Computed values

With r²SCAN, we obtain for nitrogen vacancy near the interface of (0001)-oriented GaN with Al₂SiO₅ (GaN (0001̄) N-face against Al₂SiO₅, interface 2, 0.8 Å into GaN, site bonded to 3 Ga + 1 Si) (remark: one site in one model; one charge is only metastable; includes a wider rearrangement of the stack; the same calculation in HSE06 missed its lab check) a +1/0 trap level above the GaN valence band edge of 2.80 eV, a +1/-1 trap level above the GaN valence band edge of 2.77 eV and a 0/-1 trap level above the GaN valence band edge of 2.73 eV.
Calculations on interstitial H near the SiO₂/GaN(11̄00) interface (d = 3.3 Å from interface 1 into a-SiO₂, bonding: 1 O (q = +1), 1 Si (q = -1)) with HSE06 (remark: one site in one model; one charge is only metastable; its depth differs with its charge; this method missed its lab check) yield a +1/0 trap level above the GaN valence band edge of 4.87 eV, an Ec − E(+1/0), GaN of -1.66 eV, a defect level (+1/0) above EV of a-SiO₂ of 5.87 eV, an Ec − E(+1/0), amorphous SiO₂ of 1.60 eV, a +1/-1 trap level above the GaN valence band edge of 3.24 eV and an Ec − E(+1/-1), GaN of -0.03 eV.